Simulation summary

We ran ωB97M-V/C-PCM//B3LYP-D4 on the aqueous cleavage of the Si-N bond of SiCl(OH)2-NHSiH3 (a cluster model of nitride with leftover Cl) by HF2⁻ with NH4⁺ (1 M pre-complexed etchant, +3 explicit H2O, associative route) (remark: this method missed its lab check) and found that its Gibbs energy of the reactant complex relative to the separated reactants (25 °C) is 13.4 kJ/mol, its Gibbs energy of the first transition state relative to the separated reactants (Si-F forms and H transfer, 25 °C) is 37.8 kJ/mol, its Gibbs energy of the first intermediate relative to the separated reactants (adduct, 25 °C) is 4.0 kJ/mol, its Gibbs energy of the second transition state relative to the separated reactants (2 H transfers, 25 °C) is 24.9 kJ/mol, its Gibbs energy of the second intermediate relative to the separated reactants (adduct, 25 °C) is -7.8 kJ/mol and its Gibbs energy of the third transition state relative to the separated reactants (Si-N breaks, 25 °C) is 6.1 kJ/mol. We ran rev-vdW-DF2 on an ordered monolayer of the amine C10H6F17N (R-NH2 → RNH2*, R = 1H,1H,2H,2H-perfluorodecyl) on clean Ni(111) (areal density 2.4 nm⁻², 1-molecule supercell) (remark: this kind of calculation missed its lab check; such tilts were far too large) and found that its tilt of the tails from the surface normal is 56 degrees. We ran TASK on r2SCAN+rVV10 geometries on a wurtzite Al₀.₈₆B₀.₁₄N(0001) thin-film capacitor with its top and bottom Ta(111) electrodes shorted together (8 cation planes thick, ordered alloy with zigzag chains of the minority cation, bcc Ta strained to the film, single domain) (remark: the same calculation in HSE06 missed its lab check; an electrode reconstructed; an interface reacted) and found that its electron barrier (interface that the polarization points away from) is 2.94 eV, its electron barrier (interface that the polarization points toward) is 2.57 eV, its hole barrier (interface that the polarization points away from) is 3.16 eV and its hole barrier (interface that the polarization points toward) is 3.53 eV. We ran r2SCAN on one F atom replacing one O atom in amorphous In-Ga oxide (In:Ga atomic ratio 1:5) (on a threefold O site with Ga neighbors at 1.85, 1.85 and 1.89 Å in the pristine host, Fermi energy at the conduction band edge, with respect to ½F₂ and ½O₂) (remark: a learned potential made the glass; not checked against measurements; one site in one model; includes a lasting rearrangement of the glass) and found that its formation energy (charge +1) is -0.16 eV. When In-O cleavage by HF(aq) in a model of In silicate (cluster: [In(OH)₃-OSi(OH)₃]⁻) (3 additional explicit waters, etchant concentration 1 mol/L, via initial coordination of the entering group to the metal) is calculated with r2SCAN-D4/SMD//B3LYP-D4 (remark: this method missed its lab check; the metal has fewer neighbors than in many solids, so may react far more easily than its film; the metal may hold too few waters; ωB97M-V's barriers on metals are below measured ones; forms with a further bridge, which can be much lower, were left out), the Gibbs energy barrier at 25 °C (largest rise from the reactants or any minimum reached first) is 21.8 kJ/mol and the log10 of the Eyring rate per bond in s⁻¹ (25 °C, 1 mol/L of etchant) is 9.0. We ran ωB97M-V/SMD//B3LYP-D4 with no outer waters on the aqueous conversion of [Sc(C6H5O2)(H2O)6]²⁺ (pentagonal bipyramidal, singlet, ligand bound by 1 phenolic O, protonated at phenolic O) to [Sc(C6H5O2)(H2O)7]²⁺ (dodecahedral, singlet, ligand bound by 1 phenolic O, protonated at phenolic O) (balanced by liquid water; ligand, in any protonation state: catecholate) (remark: not checked against measurements) and found that its standard Gibbs energy change at 25 °C is 8.8 kJ/mol. We ran HSE06 on r2SCAN geometries on an In atom (with a share of the trapped electrons; neighbours O at 2.11, 2.16, 2.19 and 2.44 Å; nearest metal Ga at 2.57 Å; 1.87 Å from the defect) at an O vacancy with one H 2.4 Å away (charge -1; as H on metal; the missing O was bonded to 1 In and 2 Ga; the metals nearest to the vacant site are Ga at 1.3 Å, In at 1.9 Å, Ga at 2.2 Å, Ga at 3.6 Å and In at 3.6 Å) in amorphous In-Ga oxide (In:Ga = 1:1) (remark: such values missed their lab check, which had only other elements; a learned potential made the glass; metals trap two of the electrons, and in HSE06 such forms are almost never as stable as charge +1) and found that its quadrupole coupling C_Q of ¹¹⁵In is -387 MHz and its field-gradient asymmetry η is 0.70. When the reaction SiCl4* → SiCl3* + Cl* on Si-terminated PtSi(011) (axes b < a < c) precovered with 3.8 CH3 per nm² (1.58 nm² of surface per periodic cell) is calculated with optB88-vdW//rev-vdW-DF2 (remark: the same calculation in rev-vdW-DF2 missed its lab check on clean surfaces' barriers; the saddle is mainly another motion than the bond's breaking; it binds differently on the clean surface), the energy of the transition state less that on the clean surface, both relative to the gas is -0.19 eV. When a surface Hf atom (bonded to 6 O, and to Cl of the adsorbate; 2.4 Å below the adsorbate-free surface's top heavy atom) beside reacted HCl (split into Cl (on Hf) and H (on O)) on hydroxylated monoclinic HfO₂(-111) slab carrying 2.3 terminal OH groups, 2.3 bridging OH groups and 2.3 H₂O molecules per square nanometer of surface (adsorbed at an areal density of 0.76/nm²) is calculated with r2SCAN ΔSCF on r2SCAN+rVV10 geometries (remark: its lab check passed, but had no case like this; other products may be lower; less sure for a transition metal in a compound), the core-level Hf 4f7/2 binding-energy shift (relative to the substrate's own line) is 0.23 eV, the initial-state part of the Hf 4f7/2 shift (relative to the substrate's own line) is 0.20 eV and the final-state (screening) part of the Hf 4f7/2 shift (relative to the substrate's own line) is 0.03 eV. When gaseous Ni(O2CH) (name: (formato)nickel) is calculated with binary-encounter-Bethe (BEB) theory on G0W0 levels//ωB97X-D3(BJ) (remark: not checked against measurements), the electron-impact ionization rate coefficient (Maxwellian electrons, kT = 2 eV) is 3e-16 m³/s, the electron-impact ionization rate coefficient (Maxwellian electrons, kT = 3 eV) is 2.2e-15 m³/s, the electron-impact ionization rate coefficient (Maxwellian electrons, kT = 5 eV) is 1.3e-14 m³/s and the electron-impact ionization rate coefficient (Maxwellian electrons, kT = 10 eV) is 6.3e-14 m³/s. We ran rev-vdW-DF2 on SiHCl₃* on Si-terminated C54-TiSi₂(111) precovered by F* at 13.2 nm⁻² (1.36 nm² of surface per periodic cell) (remark: this method missed its lab check on clean surfaces; the surface itself rearranges; the layer rearranges into a lower form than its reference; the search may have missed a lower arrangement of the layer; may include a further rebuilding of the surface; the layer is metastable) and found that its adsorption energy (negative if bound) is -0.38 eV. We ran HSE06-D3(BJ)//r2SCAN+rVV10 on the etch step SOCl2(g) → Cl (on 4 Sr) + SOCl (on 1 O and 3 Sr), with the surface's Ti-O, Sr-O, Sr-O and Sr-O parted (SOCl2 breaking its S-Cl bond) on tetragonal SrTiO₃(001) exposing a bare SrO surface plane (simulation cell with a 1.21 nm² cross-section parallel to the surface) (remark: not checked against measurements; a higher saddle may lie on the way; a lower path may exist; the path starts from an adduct; the saddle covers only a later part of the step; the saddle may be that of another motion) and found that its activation barrier (from the start of the path) is 0.14 eV, its transition-state energy (relative to the separated reactants) is -4.29 eV and its overall barrier (largest rise from any state to a later one) is 0.14 eV. When calcium at the gallium position (Ca_Ga) in Al1 Ga1 Sb2 (P-4m2) (alloy with ordered site occupancies) is calculated with DD-RSH-CAM, the distance from the Ca atom to its nearest neighbour, Sb (charge 0) is 2.96 Å and the displacement of the Ca atom from the lattice site (charge 0) is 0.47 Å. We ran ωB97M-V//ωB97X-D3(BJ) on gaseous PtH(cod) (name: (1,5-cyclooctadiene)hydridoplatinum) (remark: not checked against measurements) and found that its adiabatic ionization energy is 6.09 eV. We ran r2SCAN on H_i in a-In-Sn-O (In:Sn = 5:1) (In–H–In bridge in charge state -1, bonds of 1.80 and 1.96 Å, min. H···O separation 2.63 Å) (remark: a learned potential made the glass; this method's wavenumbers just missed their lab check) and found that its highest harmonic wavenumber of H is 1538 cm-1 and its Bader charge of H is -0.39 e. We ran r2SCAN on ordered Y-for-Ga substitution (1 per 8 Ga sites) in As1 Ga1 (F-43m) (charge-neutral Ga₇YAs₈ cell with F-43m symmetry) (remark: good to about 1 Å³) and found that its volume change per Y atom (from the pure host) is 23.8 Å³. We ran HSE06 on r2SCAN geometries on a Zn atom (bonded to 3 O and 1 H; to 4 O without the defect; 1.77 Å from the defect) at interstitial H (charge -1; as H on metal; nearest metals Zn at 1.6 Å, Zn at 1.8 Å, Zn at 2.9 Å, In at 3.3 Å and Ga at 3.5 Å) in amorphous In-Ga-Zn oxide (In:Ga:Zn = 1:2:1) (remark: such values missed their lab check; a learned potential made the glass; usually not the lowest form at this charge; includes a lasting rearrangement of the glass) and found that its quadrupole coupling C_Q of ⁶⁷Zn is 20.1 MHz. When manganese at the zinc position (Mn_Zn) in zincite (ZnO) (defect conc. 1E20/cm3, q = +1, 4 unpaired e⁻, excl. free-carrier scattering) is calculated with HSE06 (partly with r2SCAN force constants) + T-matrix and Boltzmann transport (remark: the same calculation in r2SCAN missed its lab check on dopants that give free carriers; the defect's scattering is probably a little low; leaves out scattering by the defect's spin or reorientation; from a small supercell, whose images affect the defect strongly), the mean phonon-defect scattering rate from the force-constant change alone (1.5 THz) is 4.7 ns⁻¹, the mean phonon-defect scattering rate from the force-constant change alone (2 THz) is 20 ns⁻¹, the mean phonon-defect scattering rate from the force-constant change alone (3 THz) is 31 ns⁻¹ and the mean phonon-defect scattering rate from the force-constant change alone (4 THz) is 27 ns⁻¹. When 16-formula-unit rock-salt MgO supercell with 2 Sc_Mg and 2 N_O (lowest arrangement found, stress-free, space group Fmmm, pseudocubic axes a ≤ b ≤ c) is calculated with LDA (remark: the same calculation in r2SCAN+rVV10 missed its lab check), the soft-mode frequency along a is 389 cm-1, the soft-mode frequency along b is 346 cm-1, the soft-mode frequency along c is 346 cm-1, the soft-mode share of the ionic permittivity along a is 0.48, the soft-mode share of the ionic permittivity along b is 0.11 and the soft-mode share of the ionic permittivity along c is 0.11. When gaseous SnH2(iPr) (name: dihydrido(isopropyl)tin) is calculated with G0W0@ωB97X-D3(BJ)//ωB97X-D3(BJ) (remark: not checked against measurements), the binding energy of occupied level 1 (counted from the highest, with levels of like energy grouped) is 7.9 eV, the binding energy of occupied level 2 (counted from the highest, with levels of like energy grouped) is 9.7 eV, the binding energy of occupied level 3 (counted from the highest, with levels of like energy grouped) is 10.1 eV, the binding energy of occupied level 4 (counted from the highest, with levels of like energy grouped) is 11.1 eV, the binding energy of occupied level 5 (counted from the highest, with levels of like energy grouped) is 11.4 eV and the binding energy of occupied level 6 (counted from the highest, with levels of like energy grouped) is 12.4 eV. When a single Co adatom on Cu(111) with 0.25 ML Ni substituted into the top layer is calculated with PBEsol (remark: not checked against measurements; the added element's arrangement is assumed), the hopping diffusion barrier in the easiest direction is 0.412 eV. When the product complex of the gas-phase silylation MnCp2 + SiH4 → Mn(SiH3)Cp + CpH (sextet) is calculated with PBE0-D3(BJ)//ωB97X-D3(BJ) (remark: not checked against measurements; a ground state's spin is unsure), the enthalpy at 298 K relative to the separated reactants is 61.5 kJ/mol. When gold at the gallium position (Au_Ga) in luzonite Ga₃AlAs₄ (alloy with ordered site occupancies) is calculated with HSE06, the emission width at 300 K (electron capture at charge -1) is 0.23 eV. When a Ga atom (neighbours O at 1.82, 1.83, 1.84 and 1.88 Å; nearest metal Ga at 3.04 Å; 2.37 Å from the defect) at interstitial H (charge +1; as a hydroxyl; nearest metals Ga at 2.4 Å, In at 2.5 Å, Ga at 2.5 Å, Ga at 2.8 Å and Ga at 3.0 Å) in amorphous InGaZnO_x (In/Ga/Zn molar ratio 2/3/1) is calculated with r2SCAN (remark: such values missed their lab check; a learned potential made the glass; includes a lasting rearrangement of the glass), the quadrupole coupling C_Q of ⁷¹Ga is 12.8 MHz and the field-gradient asymmetry η is 0.48.